{"compound": "LaYPt2Ga2", "space_group": "P-3m1", "method": "r2SCAN meta-GGA", "principal EFG component Vzz at the Ga site [×10²¹ V/m²]": 15.8, "EFG asymmetry parameter η at the Ga site": 0.00, "magnitude of e²qQ/h at the Ga site [MHz]": 65.5, "Ga NQR frequency ν_NQR (highest line) [MHz]": 32.7}